Computed values

Compound  Symmetry  Theory  Result  experimental value
double perovskite Sr2EuSbO6  -  DFT (r2SCAN)  volumetric mass density 6.27 g/cm3; E_hull (compound itself excluded from the hull) -38 meV/atom; cohesive energy per atom 5.27 eV/atom  Sr2EuSbO6 (tetragonal): density 6.3 g/cm³
RbGdZnO3  Cmcm  DFT (r2SCAN)  volumetric mass density 5.64 g/cm3; E_hull (compound itself excluded from the hull) 65 meV/atom; cohesive energy per atom 4.85 eV/atom  -
BaAgTeF  P4/nmm  r2SCAN+rVV10  volumetric mass density 6.65 g/cm3; E_hull (compound itself excluded from the hull) -57 meV/atom; cohesive energy per atom 4.41 eV/atom  -
CoRu7  P-6m2  DFT (r2SCAN)  volumetric mass density 12.07 g/cm3; E_hull (compound itself excluded from the hull) 77 meV/atom; cohesive energy per atom 6.02 eV/atom; total DOS at the Fermi energy 0.98 per eV per atom  -